Compound; Space group; Theory; Result
TaPtGa; F-43m; r2SCAN meta-GGA; "one-dimensional r.m.s. amplitude of vibration of tantalum atoms at 298 K 0.056 Å; one-dimensional r.m.s. amplitude of vibration of platinum atoms at 298 K 0.058 Å; one-dimensional r.m.s. amplitude of vibration of gallium atoms at 298 K 0.069 Å"
BaCa3Te4; P6_3/mmc; r²SCAN+rVV10; "one-dimensional r.m.s. amplitude of vibration of barium atoms at 298 K 0.106 Å; one-dimensional r.m.s. amplitude of vibration of calcium atoms at 298 K 0.110 Å; one-dimensional r.m.s. amplitude of vibration of tellurium atoms at 298 K 0.103 Å"
Rb2SnSbH; P21/m; r²SCAN+rVV10; "one-dimensional r.m.s. amplitude of vibration of rubidium atoms at 298 K 0.173 Å; one-dimensional r.m.s. amplitude of vibration of tin atoms at 298 K 0.151 Å; one-dimensional r.m.s. amplitude of vibration of antimony atoms at 298 K 0.154 Å; one-dimensional r.m.s. amplitude of vibration of hydrogen atoms at 298 K 0.229 Å"
YSc2N3; P-3m1; r2SCAN meta-GGA; "one-dimensional r.m.s. amplitude of vibration of yttrium atoms at 298 K 0.054 Å; one-dimensional r.m.s. amplitude of vibration of scandium atoms at 298 K 0.061 Å; one-dimensional r.m.s. amplitude of vibration of nitrogen atoms at 298 K 0.065 Å"
TlHP2O7; P2_1/c; r2SCAN meta-GGA; "one-dimensional r.m.s. amplitude of vibration of thallium atoms at 298 K 0.092 Å; one-dimensional r.m.s. amplitude of vibration of hydrogen atoms at 298 K 0.214 Å; one-dimensional r.m.s. amplitude of vibration of phosphorus atoms at 298 K 0.098 Å; one-dimensional r.m.s. amplitude of vibration of oxygen atoms at 298 K 0.139 Å"
Nb7B4C4; Immm; r2SCAN meta-GGA; "one-dimensional r.m.s. amplitude of vibration of niobium atoms at 298 K 0.049 Å; one-dimensional r.m.s. amplitude of vibration of boron atoms at 298 K 0.061 Å; one-dimensional r.m.s. amplitude of vibration of carbon atoms at 298 K 0.058 Å"
Cs5Nb2S4Cl9; Immm; r²SCAN+rVV10; "one-dimensional r.m.s. amplitude of vibration of cesium atoms at 298 K 0.158 Å; one-dimensional r.m.s. amplitude of vibration of niobium atoms at 298 K 0.118 Å; one-dimensional r.m.s. amplitude of vibration of sulfur atoms at 298 K 0.143 Å; one-dimensional r.m.s. amplitude of vibration of chlorine atoms at 298 K 0.150 Å"
KNaLaNbO5; P4/nmm; r2SCAN meta-GGA; "one-dimensional r.m.s. amplitude of vibration of potassium atoms at 298 K 0.165 Å; one-dimensional r.m.s. amplitude of vibration of sodium atoms at 298 K 0.096 Å; one-dimensional r.m.s. amplitude of vibration of lanthanum atoms at 298 K 0.075 Å; one-dimensional r.m.s. amplitude of vibration of niobium atoms at 298 K 0.070 Å; one-dimensional r.m.s. amplitude of vibration of oxygen atoms at 298 K 0.101 Å"
LaCoSeO6; P312; r²SCAN+U; "one-dimensional r.m.s. amplitude of vibration of lanthanum atoms at 298 K 0.076 Å; one-dimensional r.m.s. amplitude of vibration of cobalt atoms at 298 K 0.060 Å; one-dimensional r.m.s. amplitude of vibration of selenium atoms at 298 K 0.058 Å; one-dimensional r.m.s. amplitude of vibration of oxygen atoms at 298 K 0.081 Å"
sodium tetrafluoroaurate(III); I4/mcm; r2SCAN meta-GGA; "one-dimensional r.m.s. amplitude of vibration of sodium atoms at 298 K 0.132 Å; one-dimensional r.m.s. amplitude of vibration of gold atoms at 298 K 0.098 Å; one-dimensional r.m.s. amplitude of vibration of fluorine atoms at 298 K 0.130 Å"
double perovskite NaLa2OsO6; -; r2SCAN meta-GGA; "one-dimensional r.m.s. amplitude of vibration of sodium atoms at 298 K 0.087 Å; one-dimensional r.m.s. amplitude of vibration of lanthanum atoms at 298 K 0.078 Å; one-dimensional r.m.s. amplitude of vibration of osmium atoms at 298 K 0.060 Å; one-dimensional r.m.s. amplitude of vibration of oxygen atoms at 298 K 0.090 Å"
YPtGa; Pnma; r2SCAN meta-GGA; "one-dimensional r.m.s. amplitude of vibration of yttrium atoms at 298 K 0.086 Å; one-dimensional r.m.s. amplitude of vibration of platinum atoms at 298 K 0.085 Å; one-dimensional r.m.s. amplitude of vibration of gallium atoms at 298 K 0.090 Å"
MgCd4O5; I4/m; r2SCAN meta-GGA; "one-dimensional r.m.s. amplitude of vibration of magnesium atoms at 298 K 0.093 Å; one-dimensional r.m.s. amplitude of vibration of cadmium atoms at 298 K 0.076 Å; one-dimensional r.m.s. amplitude of vibration of oxygen atoms at 298 K 0.088 Å"
tungstenite (tungsten(IV) sulfide); P6_3/mmc; r²SCAN+rVV10; "one-dimensional r.m.s. amplitude of vibration of tungsten atoms at 298 K 0.061 Å; one-dimensional r.m.s. amplitude of vibration of sulfur atoms at 298 K 0.072 Å"
CuCoGeS4; Imma; r2SCAN meta-GGA; "one-dimensional r.m.s. amplitude of vibration of copper atoms at 298 K 0.091 Å; one-dimensional r.m.s. amplitude of vibration of cobalt atoms at 298 K 0.062 Å; one-dimensional r.m.s. amplitude of vibration of germanium atoms at 298 K 0.074 Å; one-dimensional r.m.s. amplitude of vibration of sulfur atoms at 298 K 0.070 Å"
LiSiBO4; I-4; r2SCAN meta-GGA; "one-dimensional r.m.s. amplitude of vibration of lithium atoms at 298 K 0.112 Å; one-dimensional r.m.s. amplitude of vibration of silicon atoms at 298 K 0.059 Å; one-dimensional r.m.s. amplitude of vibration of boron atoms at 298 K 0.066 Å; one-dimensional r.m.s. amplitude of vibration of oxygen atoms at 298 K 0.073 Å"